DFT results

sapphire (Al$_2$O$_3$), Ca–Ga complex (Ca$_{\mathrm{Al}}$–Ga$_{\mathrm{Al}}$), charge 0, spin 1/2, about C1 symmetry, nucleus: Al with 6 O at 1.85 to 1.97 Å, 1.87 Å from the atom with the most spin by PBEsol on HSE06 geometries (remark: the isotropic part lacks core polarization) → isotropic ²⁷Al HFCC -11.3 MHz, b(²⁷Al) = (A$_∥$ − A$_{iso}$)/2 0.62 MHz